When YbZnGaAl2 in I4mm is calculated with r2SCAN meta-GGA, the n(Yb 5d) per atom summed over filled states is 2.0, the E_F-referenced center of mass of the occupied Yb 5d partial DOS is -3.44 eV, the n(Yb 4f) per atom summed over filled states is 13.8, the E_F-referenced center of mass of the occupied Yb 4f partial DOS is -0.34 eV, the n(Zn 3d) per atom summed over filled states is 9.9 and the E_F-referenced center of mass of the occupied Zn 3d partial DOS is -7.97 eV.
When C12H12N2O4 in Cc is calculated with r2SCAN+rVV10, the n(C 2p) per atom summed over filled states is 2.6, the centroid of the occupied C 2p PDOS (E_VBM = 0) is -4.87 eV, the n(H 1s) per atom summed over filled states is 0.6, the centroid of the occupied H 1s PDOS (E_VBM = 0) is -5.76 eV, the n(O 2p) per atom summed over filled states is 4.7 and the centroid of the occupied O 2p PDOS (E_VBM = 0) is -3.30 eV.
When the lanthanum magnesium nickel silicide LaMgNiSi2 in I-4m2 is calculated with r2SCAN meta-GGA, the n(La 5d) per atom summed over filled states is 2.4, the E_F-referenced center of mass of the occupied La 5d partial DOS is -2.50 eV, the n(La 4f) per atom summed over filled states is 0.2, the E_F-referenced center of mass of the occupied La 4f partial DOS is -1.78 eV, the n(Ni 3d) per atom summed over filled states is 8.9 and the E_F-referenced center of mass of the occupied Ni 3d partial DOS is -1.61 eV.
We ran r2SCAN meta-GGA on intermetallic Ir3PdAl4 in P4/mmm and found that its n(Ir 5d) per atom summed over filled states is 8.2, its E_F-referenced center of mass of the occupied Ir 5d partial DOS is -3.95 eV, its n(Pd 4d) per atom summed over filled states is 9.3, its E_F-referenced center of mass of the occupied Pd 4d partial DOS is -4.60 eV, its n(Al 3p) per atom summed over filled states is 2.1 and its E_F-referenced center of mass of the occupied Al 3p partial DOS is -5.41 eV.
We ran r2SCAN+rVV10 on the gold scandium tin selenide AuScSnSe3 in Pnma and found that its n(Se 4p) per atom summed over filled states is 4.6 and its centroid of the occupied Se 4p PDOS (E_VBM = 0) is -3.28 eV.
We ran r2SCAN meta-GGA on V2Pd8Ge in Immm and found that its n(Ge 4p) per atom summed over filled states is 2.8 and its E_F-referenced center of mass of the occupied Ge 4p partial DOS is -4.34 eV.
We ran r2SCAN meta-GGA on RbLiZnH4 in P21/m and found that its n(Rb 4p) per atom summed over filled states is 6.0, its centroid of the occupied Rb 4p PDOS (E_VBM = 0) is -10.02 eV, its n(Zn 3d) per atom summed over filled states is 10, its centroid of the occupied Zn 3d PDOS (E_VBM = 0) is -5.15 eV, its n(H 1s) per atom summed over filled states is 1.6 and its centroid of the occupied H 1s PDOS (E_VBM = 0) is -1.66 eV.
We ran r2SCAN meta-GGA on RbBa2P5O15 in Pc and found that its n(Rb 4p) per atom summed over filled states is 6.0, its centroid of the occupied Rb 4p PDOS (E_VBM = 0) is -7.86 eV, its n(Ba 5p) per atom summed over filled states is 5.9, its centroid of the occupied Ba 5p PDOS (E_VBM = 0) is -9.76 eV, its n(P 3p) per atom summed over filled states is 1.2 and its centroid of the occupied P 3p PDOS (E_VBM = 0) is -5.46 eV.
When intermetallic TaVPd4 in C2/m is calculated with r2SCAN meta-GGA, the n(Ta 5d) per atom summed over filled states is 3.8, the E_F-referenced center of mass of the occupied Ta 5d partial DOS is -2.96 eV, the n(V 3d) per atom summed over filled states is 3.8, the E_F-referenced center of mass of the occupied V 3d partial DOS is -1.73 eV, the n(Pd 4d) per atom summed over filled states is 9.2 and the E_F-referenced center of mass of the occupied Pd 4d partial DOS is -3.49 eV.
When Ba2MnTaO6 in I4/mmm is calculated with r2SCAN+U, the n(O 2p) per atom summed over filled states is 5.1 and the centroid of the occupied O 2p PDOS (E_VBM = 0) is -2.82 eV.
We ran r2SCAN meta-GGA on FrOs2O6 in Fd-3m and found that its n(Os 5d) per atom summed over filled states is 5.2, its E_F-referenced center of mass of the occupied Os 5d partial DOS is -4.95 eV, its n(O 2p) per atom summed over filled states is 4.8 and its E_F-referenced center of mass of the occupied O 2p partial DOS is -4.49 eV.
We ran r2SCAN meta-GGA on Mg2AuZn in P21/m and found that its n(Au 5d) per atom summed over filled states is 9.8, its E_F-referenced center of mass of the occupied Au 5d partial DOS is -5.25 eV, its n(Zn 3d) per atom summed over filled states is 10 and its E_F-referenced center of mass of the occupied Zn 3d partial DOS is -7.71 eV.
When intermetallic Mg3Zn7Al2 in R-3m is calculated with r2SCAN meta-GGA, the n(Zn 3d) per atom summed over filled states is 10, the E_F-referenced center of mass of the occupied Zn 3d partial DOS is -8.13 eV, the n(Al 3p) per atom summed over filled states is 3.2 and the E_F-referenced center of mass of the occupied Al 3p partial DOS is -4.13 eV.
We ran r2SCAN+U+rVV10 on C2H6KO10P2V2 in P-1 and found that its n(K 3p) per atom summed over filled states is 6.0, its centroid of the occupied K 3p PDOS (E_VBM = 0) is -12.35 eV, its n(V 3d) per atom summed over filled states is 2.9, its centroid of the occupied V 3d PDOS (E_VBM = 0) is -3.90 eV, its n(H 1s) per atom summed over filled states is 0.6 and its centroid of the occupied H 1s PDOS (E_VBM = 0) is -6.37 eV.
We ran r2SCAN meta-GGA on the scandium tungsten carbide Sc2WC3 in Pbam and found that its n(Sc 3d) per atom summed over filled states is 1.8, its E_F-referenced center of mass of the occupied Sc 3d partial DOS is -3.08 eV, its n(W 5d) per atom summed over filled states is 4.7, its E_F-referenced center of mass of the occupied W 5d partial DOS is -4.22 eV, its n(C 2p) per atom summed over filled states is 3.3 and its E_F-referenced center of mass of the occupied C 2p partial DOS is -4.31 eV.
We ran r2SCAN meta-GGA on intermetallic Sc2Pt2Zn15 in R-3m and found that its n(Sc 3d) per atom summed over filled states is 2.2, its E_F-referenced center of mass of the occupied Sc 3d partial DOS is -1.77 eV, its n(Pt 5d) per atom summed over filled states is 9.3, its E_F-referenced center of mass of the occupied Pt 5d partial DOS is -3.42 eV, its n(Zn 3d) per atom summed over filled states is 10 and its E_F-referenced center of mass of the occupied Zn 3d partial DOS is -7.79 eV.
We ran r2SCAN+rVV10 on C20H40Ag2N2O6S8 in P-1 and found that its n(Ag 4d) per atom summed over filled states is 9.9, its centroid of the occupied Ag 4d PDOS (E_VBM = 0) is -2.72 eV, its n(C 2p) per atom summed over filled states is 3.0, its centroid of the occupied C 2p PDOS (E_VBM = 0) is -5.71 eV, its n(O 2p) per atom summed over filled states is 4.5 and its centroid of the occupied O 2p PDOS (E_VBM = 0) is -3.59 eV.
When intermetallic Ti2Zn17 in R-3m is calculated with r2SCAN meta-GGA, the n(Ti 3d) per atom summed over filled states is 3.3, the E_F-referenced center of mass of the occupied Ti 3d partial DOS is -1.25 eV, the n(Zn 3d) per atom summed over filled states is 10 and the E_F-referenced center of mass of the occupied Zn 3d partial DOS is -8.00 eV.
We ran r2SCAN+rVV10 on the copper manganese iron telluride CuMnFeTe3 in P2_1/m and found that its n(Cu 3d) per atom summed over filled states is 9.7, its E_F-referenced center of mass of the occupied Cu 3d partial DOS is -2.75 eV, its n(Mn 3d) per atom summed over filled states is 5.5, its E_F-referenced center of mass of the occupied Mn 3d partial DOS is -3.12 eV, its n(Fe 3d) per atom summed over filled states is 6.7 and its E_F-referenced center of mass of the occupied Fe 3d partial DOS is -3.00 eV.
When Rb2Si3B2O10 in Fdd2 is calculated with r2SCAN meta-GGA, the n(Rb 4p) per atom summed over filled states is 6.0, the centroid of the occupied Rb 4p PDOS (E_VBM = 0) is -8.43 eV, the n(Si 3p) per atom summed over filled states is 0.9, the centroid of the occupied Si 3p PDOS (E_VBM = 0) is -4.58 eV, the n(B 2p) per atom summed over filled states is 1.1 and the centroid of the occupied B 2p PDOS (E_VBM = 0) is -5.26 eV.
We ran r2SCAN meta-GGA on YAM (Y4Al2O9) and found that its n(Y 4d) per atom summed over filled states is 1.1, its centroid of the occupied Y 4d PDOS (E_VBM = 0) is -2.04 eV, its n(Al 3p) per atom summed over filled states is 0.7, its centroid of the occupied Al 3p PDOS (E_VBM = 0) is -2.72 eV, its n(O 2p) per atom summed over filled states is 5.0 and its centroid of the occupied O 2p PDOS (E_VBM = 0) is -1.58 eV.
When intermetallic Sc2NiPt in Fm-3m is calculated with r2SCAN meta-GGA, the n(Sc 3d) per atom summed over filled states is 1.9, the E_F-referenced center of mass of the occupied Sc 3d partial DOS is -2.66 eV, the n(Ni 3d) per atom summed over filled states is 8.9, the E_F-referenced center of mass of the occupied Ni 3d partial DOS is -1.86 eV, the n(Pt 5d) per atom summed over filled states is 9.0 and the E_F-referenced center of mass of the occupied Pt 5d partial DOS is -4.15 eV.
We ran r2SCAN meta-GGA on RaSrInSbO6 in F-43m and found that its n(Sb 5p) per atom summed over filled states is 1.1, its centroid of the occupied Sb 5p PDOS (E_VBM = 0) is -4.32 eV, its n(O 2p) per atom summed over filled states is 5.2 and its centroid of the occupied O 2p PDOS (E_VBM = 0) is -1.72 eV.
When the lanthanum ytterbium sulfide LaYbS3 in Cmcm is calculated with r2SCAN meta-GGA, the n(La 5d) per atom summed over filled states is 1.7, the n(La 4f) per atom summed over filled states is 0.2, the E_F-referenced center of mass of the occupied La 4f partial DOS is -1.43 eV, the n(Yb 5d) per atom summed over filled states is 2.0, the n(Yb 4f) per atom summed over filled states is 13.3 and the E_F-referenced center of mass of the occupied Yb 4f partial DOS is -1.60 eV.
We ran r2SCAN+rVV10 on the cesium rubidium iodide CsRb4I5 in Immm and found that its n(Cs 5p) per atom summed over filled states is 6.0, its centroid of the occupied Cs 5p PDOS (E_VBM = 0) is -6.77 eV, its n(Rb 4p) per atom summed over filled states is 6.0, its centroid of the occupied Rb 4p PDOS (E_VBM = 0) is -9.41 eV, its n(I 5p) per atom summed over filled states is 5.8 and its centroid of the occupied I 5p PDOS (E_VBM = 0) is -0.43 eV.
We ran r2SCAN+rVV10 on the indium tin telluride InSn2Te4 in I-42d and found that its n(In 5s) per atom summed over filled states is 1.2, its E_F-referenced center of mass of the occupied In 5s partial DOS is -5.90 eV, its n(In 5p) per atom summed over filled states is 1.7, its n(Sn 5s) per atom summed over filled states is 1.7, its E_F-referenced center of mass of the occupied Sn 5s partial DOS is -6.38 eV and its n(Sn 5p) per atom summed over filled states is 2.1.
We ran r2SCAN meta-GGA on the nickel aluminum phosphide Ni8Al2P in Immm and found that its n(Ni 3d) per atom summed over filled states is 8.9, its E_F-referenced center of mass of the occupied Ni 3d partial DOS is -2.01 eV, its n(Al 3p) per atom summed over filled states is 2.6, its E_F-referenced center of mass of the occupied Al 3p partial DOS is -4.01 eV, its n(P 3p) per atom summed over filled states is 3.8 and its E_F-referenced center of mass of the occupied P 3p partial DOS is -5.74 eV.
When AgAu2GeSe4 in I222 is calculated with r2SCAN+rVV10, the n(Ge 4p) per atom summed over filled states is 2.3, the n(Se 4p) per atom summed over filled states is 4.5 and the E_F-referenced center of mass of the occupied Se 4p partial DOS is -2.79 eV.
We ran r2SCAN meta-GGA on Co7Pt6 in R-3m and found that its n(Co 3d) per atom summed over filled states is 7.7, its E_F-referenced center of mass of the occupied Co 3d partial DOS is -3.28 eV, its n(Pt 5d) per atom summed over filled states is 9.0 and its E_F-referenced center of mass of the occupied Pt 5d partial DOS is -3.67 eV.
We ran r2SCAN meta-GGA on RbSr2SbO5 in Immm and found that its n(O 2p) per atom summed over filled states is 5.2 and its centroid of the occupied O 2p PDOS (E_VBM = 0) is -1.62 eV.
We ran r2SCAN+rVV10 on CdCN3H6I3 in Cc and found that its n(Cd 4d) per atom summed over filled states is 10, its centroid of the occupied Cd 4d PDOS (E_VBM = 0) is -7.57 eV, its n(C 2p) per atom summed over filled states is 1.8, its centroid of the occupied C 2p PDOS (E_VBM = 0) is -7.10 eV, its n(N 2p) per atom summed over filled states is 4.2 and its centroid of the occupied N 2p PDOS (E_VBM = 0) is -6.00 eV.
When La6Mg2ON in Fm-3m is calculated with r2SCAN+rVV10, the n(N 2p) per atom summed over filled states is 3.9 and the E_F-referenced center of mass of the occupied N 2p partial DOS is -2.99 eV.